Task: estimate the harmonic transition-state theory on r2SCAN+rVV10//rev-vdW-DF2 result for splitting of CH₂C(C)O* into co-products CH₂* and CCO* on the (0001) face of ruthenium (remark: the same calculation in rev-vdW-DF2 missed its lab check on barriers).
Answer: log10 of the forward rate constant in s⁻¹ (200 °C) 7.9, log10 of the forward rate constant in s⁻¹ (300 °C) 9.0, log10 of the forward rate constant in s⁻¹ (400 °C) 9.7 and log10 of the backward rate constant in s⁻¹ (300 °C, per site at unit coverages) 4.6

Task: estimate the harmonic transition-state theory on r2SCAN+rVV10//rev-vdW-DF2 result for NH₃* dissociation to NH₂* + H* at the (110) surface of molybdenum (remark: the same calculation in rev-vdW-DF2 missed its lab check on barriers).
Answer: log10 of the forward rate constant in s⁻¹ (200 °C) 5.7, log10 of the forward rate constant in s⁻¹ (300 °C) 6.8, log10 of the forward rate constant in s⁻¹ (400 °C) 7.6, log10 of the backward rate constant in s⁻¹ (300 °C, per site at unit coverages) -1.3 and log10 of the reaction probability per collision from the gas (300 °C) 0.0